Zr2PtNiSn2 (space group R3m, no. 160), -1.5% uniaxial strain along [1-100] by PET-MAD-S 1.6 (machine-learned potential) -> energy relative to the unstrained cell 2.103 meV/atom, uniaxial stress, positive in tension -2.265 GPa
Zn5C2Te (space group P-62m, no. 189), -1% biaxial strain in the (0001) plane by BLYP+D3 -> volume 17 Å³/atom
KO (space group P-62m, no. 189) by DFT-PBEsol -> calculated smallest direct gap 2.232 eV
FePdAgIn (space group F-43m, no. 216), at 8 GPa by LAK -> calculated band gap 0.0 eV
moissanite-6H (SiC), +1.6% biaxial strain in the (0001) plane by PET-OMAD-S (machine-learned potential) -> energy relative to the unstrained cell 9.083 meV/atom, mean in-plane stress, positive in tension 8.543 GPa
SnSSe, sheet by HSE03 (remark: doubtful) -> electron affinity 5.7 eV
TaSnSe4 (space group P-3m1, no. 164), on the lattice of VSnSe4 by DFT (LDA) -> density of states within about 0.2 eV of the Fermi level 0.348 states/eV per atom
Hf8N5 (space group P-4m2), +3.6% uniaxial strain along [001], other dimensions held by DFT-PBEsol -> density of states within about 0.4 eV of the Fermi level 0.432 states/eV per atom, uniaxial stress, positive in tension 11.46 GPa
ordered Sb2Te1.5Se1.5 (space group Cm, no. 8), -0.75% biaxial strain in the (001) plane by DFT (LDA) -> calculated band gap 0.0 eV; vs expt.: unstrained Sb2Te1.5Se1.5 (alloy): optical gap 0.09 eV (optical properties)
ordered Ta0.75Nb0.25C (space group Cmmm, no. 65), -2% uniaxial strain along [010] by revTPSS -> calculated band gap 0.0 eV
FeRu (space group Pm-3m, no. 221) by PET-OMat-S (machine-learned potential) -> volume 13 Å³/atom
NbWTi2O8 (space group Immm, no. 71), +3% uniaxial strain along [100] by DFT (LDA) -> density of states within about 0.4 eV of the Fermi level 0.554 states/eV per atom, energy relative to the unstrained cell 8.154 meV/atom, uniaxial stress, positive in tension 8.191 GPa